{"compound": "cleavage of the MoCl3I–Cl bond in gas-phase MoCl4I", "method": "CCSD(T)//ωB97X-D3(BJ)", "remark": "not checked against measurements; some of this molecule's thresholds have a large triples correction", "energy required to break the bond at T = 0 K [eV]": 1.90}
{"compound": "H interstitial near the SiO2/4H-SiC(1-100) interface", "system": "2.9 Å into the 4H-SiC from interface 1, bonded to 1 C + 1 Si at charge +1, bonded to 3 Si at charge -1", "method": "TASK", "remark": "one site in one model; its depth differs with its charge; the same calculation in HSE06 missed its lab check", "Fermi level above the 4H-SiC VBM at which charge states +1 and -1 have equal formation energy [eV]": 1.63}
{"compound": "the gas-phase dissociative ionization e⁻ + Hguan → CH3CHNHC(N(CH3)2)NCH(CH3)2 + CH3⁺ + 2 e⁻", "system": "parent molecule: N,N'-diisopropyl-N'',N''-dimethylguanidine", "method": "B2GP-PLYP-D3(BJ)//ωB97X-D3(BJ)", "remark": "this method's mean absolute error is over its lab check's limit", "thermodynamic energy threshold E_thr at 0 K [eV]": 13.18}
{"compound": "(101)-oriented α-cristobalite SiO2 with 4.9 × 10¹⁴ surface NH2 groups/cm²", "system": "surface N atom (bonded to 2 H and Si, and to Hf of the adsorbate; 0.1 Å below the adsorbate-free surface's top heavy atom; one of 2 alike) beside the adsorbed product of the step N-H* + HfCl4 → N-HfCl3* + HCl, θ = 0.61 nm⁻²", "method": "r2SCAN on r2SCAN+rVV10 geometries", "remark": "one of several forms of this termination; the surface is metastable, as it has a lower form; the product may have lower forms", "ground-state Bader charge of N [e]": -1.65, "Bader charge on core-ionised N, counting the hole's positive charge [e]": -1.44, "max–min spread in initial-state N 1s chemical shifts among like atoms [eV]": 0.10}
{"compound": "fcc Ir", "system": "Si_Ir", "method": "DFT (r2SCAN)", "remark": "the same calculation in PBEsol missed its lab check", "principal value of the isotropic elastic dipole tensor, P (positive = expansive) [eV]": -4.1}
{"compound": "rutile cell of 8 TiO2 formula units in which 1 Al and 1 Ta occupy Ti sites", "system": "lowest-energy config. found, (110) film strained to match IrO2, s.g. Cm, ideal rutile axes a ≤ b", "method": "DFT-PBEsol", "remark": "the same calculation in PBEsol on the r2SCAN+rVV10 structure missed its lab check; for one orientation of the dopants", "optical dielectric constant along the a axis": 6.54, "relative permittivity at optical frequencies for E ∥ b": 6.54, "clamped-ion dielectric constant in the c direction": 7.06}
{"compound": "AlCl3F* → AlCl3* + F* on Al/Rh-terminated RhAl(110)", "method": "RPBE//rev-vdW-DF2", "remark": "only an estimate, as no saddle converged", "forward barrier Ea,fwd, referenced to the adsorbed reactant [eV]": 1.38}
{"compound": "product complex for the gas-phase abstraction reaction RhF6 + SiH3 → RhF5 + SiH3F", "system": "triplet state", "method": "r2SCAN-D4//ωB97X-D3(BJ)", "remark": "not checked against measurements", "enthalpy minus the summed enthalpies of the isolated reactants, all at 298 K [kJ/mol]": -433.3}
{"compound": "Mg/Nb co-substituted wurtzite GaN with cation-site fractions of 25% Mg and 12.5% Nb", "system": "zero stress, one Ga30Mg12Nb6N48 special quasirandom structure (SQS)", "method": "DFT-PBEsol", "remark": "the same calculation in r2SCAN+rVV10 missed its lab check", "ε∞,⊥": 6.28, "electronic dielectric constant along [0001]": 6.60}
{"compound": "a-Al2O3", "system": "reaction Al-O + HBr → Al-Br + H-O of one molecule with one Al-O bond, final state of the reaction at one typical site: 1.74 Å bond, attacked Al with 4 O neighbors, leaving O with 3 Al neighbors, angles to the bond 114° and 116°", "method": "r2SCAN+rVV10", "remark": "a learned potential made the glass; other bonds change too; the attacked bond doesn't fully break", "Bader charge on Al at the site of attack [e]": 2.48, "net Bader charge on the departing O [e]": -1.52, "Bader charge on the Br atom of the molecule [e]": -0.78, "QTAIM charge of the transferred H atom [e]": 0.63}
{"compound": "AuAl2", "space_group": "Fm-3m", "system": "F trapped at a vacancy of Al, F next to 1 Al, including the vacancy's formation, F taken from HF with release of H2, removed Al referred to the pure element", "method": "RPBE on rescaled r2SCAN geometries", "remark": "not checked against measurements; it has a very soft mode at the vacancy, so its vibrations are rough", "E_sol incl. r2SCAN ZPE [eV]": 1.82}
{"compound": "hexagonal GeO2", "system": "Fe_Ge", "method": "r2SCAN with HSE06 band edges", "remark": "less sure for a partly filled d or f shell; the host's gap may be too narrow; this method missed its lab check", "(+/0) CTL above the VBM [eV]": 1.67, "(+/0) CTL below the CBM [eV]": 3.81, "(0/−) CTL above the VBM [eV]": 2.92, "(0/−) CTL below the CBM [eV]": 2.57}
{"compound": "decomposition of surface-bound Ru(cyclo-C(CH2CH2)CHCHCHCHCH) to adsorbed Ru and adsorbed cyclo-C(CH2CH2)CHCHCHCHCH on ruthenium (10-15)", "method": "rev-vdW-DF2", "remark": "the barrier may be too low, as DFT didn't follow the whole path", "ruthenium-carbon distance in the activated complex (bond being broken) [angstrom]": 3.15, "TS imaginary mode frequency with a frozen slab (absolute value) [cm⁻¹]": 39, "net charge on the adsorbate at the saddle point (Bader partitioning) [e]": -0.64, "change in forward activation energy on including zero-point energy [eV]": -0.06}
{"compound": "H-covered Si(001)-2×1, strained by −1.5% in its plane", "system": "reaction H* + H* → H2(g) (recombinative desorption) at neighbouring atoms of two dimers in one row (Si-H and Si-H), 2.29 nm² cell", "method": "r2SCAN+rVV10", "d(H–H) at the TS (bond formed) [angstrom]": 0.79, "TS bond length of the shorter of the two Si–H bonds that are cleaved [angstrom]": 2.31, "R(Si-H) in the transition-state geometry, longer of the two bonds broken [angstrom]": 2.31, "lower bound on the imaginary frequency of the transition state [cm⁻¹]": 299}
{"compound": "gas-phase reaction SiHMe(OEt)2 → SiHMe(OH)(OEt) + C2H4", "method": "transition-state theory on CCSD(T)//PBE0-D3(BJ)", "remark": "not checked against measurements", "decadic logarithm of k∞ in s⁻¹ at a temperature of 200 °C": -16.3, "decadic logarithm of k∞ in s⁻¹ at a temperature of 300 °C": -11.1, "decadic logarithm of k∞ in s⁻¹ at a temperature of 400 °C": -7.4}
{"compound": "overlayer of AlCl on Al-terminated RuAl(100)", "system": "1.07 nm² of surface per periodic cell", "method": "r2SCAN+rVV10//rev-vdW-DF2", "remark": "not checked against measurements; at best metastable in rev-vdW-DF2", "mean adsorption energy (per adsorbate, negative for favorable adsorption) at a surface density of 11.2 nm⁻² [eV]": -1.87}
{"compound": "monoclinic Ga2O3", "system": "(N_O–F_O) defect complex, charge +1, spin 1/2, on the O site with 3 Ga at a mean 1.91 Å and the O site with 3 Ga at a mean 1.87 Å, about C1 symmetry, nucleus: O with 3 Ga at 1.80 to 1.97 Å, 2.88 Å from the atom with the most spin", "method": "hybrid DFT (HSE06)", "p-projected spin magnetization within the atom's PAW sphere [electrons]": 0.023}
{"compound": "the gas-phase silylation WOF4 + SiH4 → WO(SiH3)F3 + HF", "method": "PW6B95-D3(BJ)//ωB97X-D3(BJ)", "remark": "not checked against measurements", "enthalpy change from reactants to products at 298 K [kJ/mol]": 123.4}
{"compound": "oxygen in-diffusion at Rh(110)", "system": "1.6 × 10¹⁴ O atoms/cm², from the preferred adsorption site to the preferred site up to 2.15 Å below the surface", "method": "rev-vdW-DF2 + harmonic transition-state theory", "lg(k/s⁻¹) at 200 °C": -26.5, "lg(k/s⁻¹) at 300 °C": -19.7, "lg(k/s⁻¹) at 400 °C": -14.9}
{"compound": "a-In–Ga–Zn–O with cation ratio In:Ga:Zn = 4:2:3", "system": "O atom (neighbours Ga at 1.88 Å (which has 4 O), In at 2.05 Å (5 O), In at 2.06 Å (5 O); 2.43 Å from the defect) at an O vacancy (charge 0; the missing O was bonded to 3 In and 1 Zn; nearest metals Zn at 1.8 Å, In at 2.1 Å, In at 2.6 Å, In at 2.7 Å and Ga at 3.1 Å), spectral broadening 1 eV, measured ZnO peak used as the energy calibration standard", "method": "r2SCAN with a full core hole", "remark": "such values missed their lab check; a learned potential made the glass", "O K-edge absorption onset at a cross section of 0.25 Mb [eV]": 531.40, "normalized first moment of the O K-edge XAS spectrum over 528–548 eV [eV]": 538.56, "position of the 1st of 5 absorption peaks at the O K edge [eV]": 532.8, "energy of the 2nd of 5 peaks in the O K-edge XANES [eV]": 534.9, "O K-edge photoabsorption peak location (no. 3 of 5) [eV]": 537.2, "energy of the 4th of 5 peaks in the oxygen K-edge X-ray absorption spectrum [eV]": 539.4}
{"compound": "shorted FeCAP made of (111)-oriented Pca21 Hf0.5Zr0.5O2 and Ru(0001) electrodes", "system": "6 cation planes thick, ordered alloy, hcp Ru strained to fit the film, abrupt single-domain model, polarization counted from cubic fluorite, with 1/2 O removed and 1/2 F added for each outermost cation at its top interface", "method": "PBEsol on r2SCAN+rVV10 geometries", "remark": "not checked against measurements", "difference in electron barrier height averaged over both contacts (upward minus downward polarisation) [eV]": 0.01, "[E(P↑) − E(P↓)]/A [J m-2]": -0.12}
{"compound": "gas-phase dissociative electron attachment e⁻ + SiMeBr3 → SiBr3⁻ + CH3", "method": "PBE0-D3(BJ)//ωB97X-D3(BJ)", "remark": "not checked against measurements", "thermodynamic energy threshold E_thr at 0 K [eV]": 0.70}
{"compound": "clean Si(001)-(2×1) with one As atom in the nearest equivalent top-layer site not bonded to the reaction site", "system": "reaction PH3(g) → PH2* + H* (dissociative adsorption) at the two atoms of one dimer (bare Si and bare Si), cell cross-section 2.36 nm² parallel to the surface", "method": "r2SCAN+rVV10", "TS distance between the P and Si atoms that become bonded [angstrom]": 2.28, "TS distance between the H and Si atoms that become bonded [angstrom]": 2.08, "R(P-H) in the transition-state geometry, bond broken [angstrom]": 1.56, "lower bound on the imaginary frequency of the transition state [cm⁻¹]": 897}
{"compound": "bare Pt(111)", "system": "reaction Mo(MeCp)(CO)2(NO) → Mo(MeCp)(CO)(NO)* + CO* (Mo(MeCp)(CO)2(NO) = dicarbonyl(methylcyclopentadienyl)(nitrosyl)molybdenum), 1.07 nm² cell", "method": "optB88-vdW//r2SCAN+rVV10", "remark": "r2SCAN+rVV10 missed its lab check on barriers; a lower path may exist; its electronic state is in doubt", "activation barrier from the adsorbed state [eV]": 0.26, "saddle-point energy relative to the isolated reactants [eV]": -2.48}
{"compound": "gaseous SiH3(NSi2H6)", "system": "NSi2H6: disilylamido", "method": "PBE0-D3(BJ)", "molecular dipole [D]": 0.00, "HOMO energy, E_HOMO [eV]": -7.68, "calculated energy difference between the LUMO and the HOMO [eV]": 7.14, "zero-point vibrational energy [kJ/mol]": 214.9, "standard entropy S° at 298 K [J/(mol K)]": 361, "harmonic frequency of the mode with the highest IR intensity [cm⁻¹]": 938}
{"compound": "Mg/Ti co-substituted wurtzite AlN with cation-site fractions of 12.5% Mg and 12.5% Ti", "system": "zero stress, single Al36Mg6Ti6N48 SQS, homogeneous polarization switching via the nonpolar h-BN-like phase", "method": "DFT (LDA)", "remark": "the same calculation in r2SCAN+rVV10 missed its lab check; real films switch at far lower fields", "homogeneous-switching coercive field from the path's steepest slope, forward [MV/cm]": 13.5, "ideal coercive field from the steepest point of the switching energy profile, backward [MV/cm]": 13.7}
{"compound": "amorphous InGaZnO4", "system": "Ga atom (bonded to 4 O at 1.82 to 1.86 Å), undefected host, quenched structure no. 5", "method": "DFT (r2SCAN)", "remark": "such values missed their lab check; a learned potential made the glass", "quadrupole interaction constant C_Q of the ⁷¹Ga nucleus [MHz]": 10.6, "ηQ": 0.50}
{"compound": "single gas-phase pair of neutral Cr and Pt atoms", "system": "lowest state found, a positive value means Pt is the positive end of the dipole", "method": "scalar-relativistic r2SCAN", "dipole moment μ at an interatomic distance of 0.3 Å [D]": 1.07, "dipole moment μ at an interatomic distance of 0.35 Å [D]": 0.87, "dipole moment μ at an interatomic distance of 0.4 Å [D]": -1.94, "dipole moment μ at an interatomic distance of 0.45 Å [D]": -1.53, "dipole moment μ at an interatomic distance of 0.5 Å [D]": -1.14, "dipole moment μ at an interatomic distance of 0.6 Å [D]": -2.17}
{"compound": "amorphous HfO2 surface bearing 6.7 OH groups per nm²", "system": "methoxo(methyl)bis(methylcyclopentadienyl)hafnium adsorbed on a full inhibitor layer of butanethiol (bound by BuSH + OH* → C4H9S* + H2O; 3.3 per nm²), less one molecule per cell,, cell footprint 1.19 nm²", "method": "ωB97M-V//r2SCAN+rVV10", "remark": "not checked against measurements; one patch of a glass that a learned potential made", "energy of molecular adsorption, with negative values meaning bound [eV]": -1.08}
{"compound": "Al", "space_group": "Fm-3m", "system": "Ti-S pair (Ti on Al's site and S off-centre on a vacant Al site), 108-site supercell, 2.47 Å apart, on lattice sites 2.82 Å apart, sharing 2 host neighbours, S beside 3 Al", "method": "DFT (r2SCAN)", "excess relaxation volume of the pair over the two separated defects combined [Å3]": -2.2, "maximum displacement d_max of the host atoms [angstrom]": 0.07, "net Bader charge of titanium [e]": 0.99, "minimum Ti-Al distance [angstrom]": 2.80, "displacement of Ti from the ideal lattice site [angstrom]": 0.02, "net Bader charge of sulfur [e]": -1.73}
{"compound": "polar orthorhombic HfO2 (space group 29) with cation-site Cd at 3.12% and compensating O vacancies on 1.56% of the O sublattice", "system": "at zero stress, one Hf31CdO63 SQS realization, spatially uniform switching, roles of polar and spacer layers exchanged", "method": "DFT (LDA)", "remark": "the same calculation in r2SCAN+rVV10 missed its lab check; another path to the same state is lower; real films switch at far lower fields", "homogeneous-switching coercive field from the path's steepest slope, forward [MV/cm]": 22.5, "ideal coercive field from the steepest point of the switching energy profile, backward [MV/cm]": 20.2}
{"compound": "lanthanum ruthenium germanide (LaRuGe)", "space_group": "P4/nmm", "system": "r2SCAN-relaxed structure", "method": "LAK + Boltzmann transport with a constant mean free path", "remark": "the same calculation in r2SCAN missed its lab check", "effective carrier density derived from the magnitude of the averaged Hall coefficient at 295 K [×10²² cm⁻³]": 3.53, "Hall mobility per nm of mean free path at 295 K [cm²/(V s)]": 1.09}